r²SCAN gives the (01-1) surface of K2Cu3(SeO3)4 [P-1] (ending in O over Se) a tensile surface stress averaged over directions of 0.7 N/m.

r²SCAN predicts that the (100) face of CaMgSi [No. 62] (Ca termination above Mg) has a tensile surface stress averaged over directions of 0.7 N/m.

r²SCAN+rVV10 predicts that the (10-10) face of La3CuSnSe7 [No. 173] (Se termination above Se and La) has a tensile surface stress averaged over directions of 1.1 N/m.

r²SCAN predicts that the (101) surface of NpAu2Si2 [I4/mmm] (ending in half a plane of Np over Au) has a tensile surface stress averaged over directions of 1.0 N/m.

r²SCAN predicts that the (0001) face of GdAl3 [No. 166] (Gd termination above 3 Al) has a tensile surface stress averaged over directions of 1.8 N/m.

r²SCAN+U predicts that the (110) face of Cs2KCoF6 [No. 71] (a half layer of Cs termination above F) has a tensile surface stress averaged over directions of 0.1 N/m.

r²SCAN gives the (100) face of UCr5P3 [No. 11] (Cr termination above P and Cr) a tensile surface stress averaged over directions of 1.0 N/m.

r²SCAN predicts that the (001) surface of CoIn2 [P-1] (ending in In over CoIn2) has a tensile surface stress averaged over directions of 0.5 N/m.

r²SCAN gives the (010) face of BaNb2O6 [No. 55] (a half layer of Ba termination above O) a tensile surface stress averaged over directions of -0.8 N/m.

r²SCAN predicts that the (0001) face of SrAgP [No. 194] (a half layer of Sr termination above AgP) (remark: The ionisation energy lies outside the usual range, so it may be wrong) has a tensile surface stress averaged over directions of 0.1 N/m.

r²SCAN predicts that the (100) surface of GdMg2 [Fd-3m] (ending in half a plane of Mg over Gd) has a tensile surface stress averaged over directions of 0.4 N/m.

r²SCAN+U gives the (101) face of K2NaMnO4 [No. 70] (K termination above Na) a tensile surface stress averaged over directions of 0.0 N/m.

r²SCAN+U predicts that the (0001) surface of InAlVF6 [P312] (ending in half a plane of In over 3 F) has a tensile surface stress averaged over directions of 0.2 N/m.

r²SCAN gives the (110) face of B2 ScCd (ScCd termination above ScCd) a tensile surface stress averaged over directions of 1.0 N/m.

r²SCAN predicts that the (010) face of Ca4Ni3C5 [No. 12] (Ca4Ni3C5 termination above Ca4Ni3C5) has a tensile surface stress averaged over directions of 0.1 N/m.

r²SCAN gives the (001) face of Zn3BeS4 [No. 121] (a half layer of Zn termination above 2 S) a tensile surface stress averaged over directions of -0.4 N/m.

r²SCAN+U predicts that the (001) face of Ba2FeO3F [No. 129] (F termination above Ba) has a tensile surface stress averaged over directions of 0.6 N/m.

r²SCAN gives the (110) face of beta-Sn [No. 141] (Sn termination above Sn) a tensile surface stress averaged over directions of 1.2 N/m.

r²SCAN+rVV10 predicts that the (10-1) face of Sc2Te3 [No. 12] (Sc2Te3 termination above Sc2Te3) has a tensile surface stress averaged over directions of 0.8 N/m.

r²SCAN+rVV10 predicts that the (011) surface of RbBaPS4 [Pnma] (ending in Rb over S) has a tensile surface stress averaged over directions of 0.1 N/m.

r²SCAN predicts that the (102) face of LiHSeO3 [No. 19] (LiHO2 termination above O) has a tensile surface stress averaged over directions of 0.0 N/m.

r²SCAN+rVV10 predicts that the (100) face of BaGa2Sb2 [No. 62] (Ga termination above Ba) has a tensile surface stress averaged over directions of -0.4 N/m.

r²SCAN gives the (111) face of Ca2ZrS4 [No. 55] (2 S termination above Ca) a tensile surface stress averaged over directions of 0.2 N/m.

r²SCAN gives the (10-11) face of MoRu3 [No. 194] (MoRu termination above 2 Ru) a tensile surface stress averaged over directions of 2.8 N/m.

r²SCAN gives the (100) face of V5Sb4 [No. 87] (Sb termination above V) a tensile surface stress averaged over directions of 0.9 N/m.

r²SCAN gives the (010) surface of YBiO4 [C2/c] (ending in 2 O over Y) a tensile surface stress averaged over directions of 1.2 N/m.

r²SCAN gives the (101) surface of Tb5S7 [C2/m] (ending in S over S, S and Tb) a tensile surface stress averaged over directions of 1.1 N/m.

r²SCAN+rVV10 gives the (10-14) face of RbLuS2 [No. 166] (S termination above RbLu) a tensile surface stress averaged over directions of 0.6 N/m.

r²SCAN+rVV10 gives the (110) surface of C12H12Cl4Cu2N6 [C2/c] (ending in H over H (out of CH2), N, H, CH (out of CH2), C and 2 C) a tensile surface stress averaged over directions of 0.1 N/m.

r²SCAN predicts that the (10-10) face of CaLa2C [No. 164] (La termination above CaC) has a tensile surface stress averaged over directions of 0.6 N/m.

r²SCAN predicts that the (0001) surface of TlMo6O17 [P-3m1] (ending in half a plane of Tl over O) has a tensile surface stress averaged over directions of 0.1 N/m.

r²SCAN predicts that the (100) face of Sc4Mg3Ni [No. 123] (a half layer of Sc termination above Mg3Ni) has a tensile surface stress averaged over directions of 0.6 N/m.